{"compound": "trigonal Cs3KCr2Br9", "space_group": "P-3m1", "method": "r2SCAN+U+rVV10", "Cr atomic magnetic moment μ(Cr) [μ_B]": 3.26}
{"compound": "monoclinic V2Mo2Al", "space_group": "C2/m", "method": "DFT-r2SCAN", "mean Bader charge on vanadium atoms [e]": 0.44, "mean Bader charge on molybdenum atoms [e]": -0.51, "mean Bader charge on aluminum atoms [e]": 0.14}
{"compound": "monoclinic TlGaGeF6", "space_group": "C2", "method": "DFT-r2SCAN", "Ga 4p orbital occupancy per atom": 0.6, "normalized first moment of the occupied Ga 4p projected density of states about the VBM [eV]": -4.42, "Ge 4s orbital occupancy per atom": 1.7, "normalized first moment of the occupied Ge 4s projected density of states about the VBM [eV]": -3.67, "Ge 4p orbital occupancy per atom": 0.9, "normalized first moment of the occupied Ge 4p projected density of states about the VBM [eV]": -3.37}
{"compound": "Sr2Pd5Ga5", "space_group": "Pmmm", "method": "DFT-r2SCAN", "imaginary part of the interband dielectric function at 3 eV": 7.4, "imaginary part of the interband dielectric function at 5 eV": 6.4}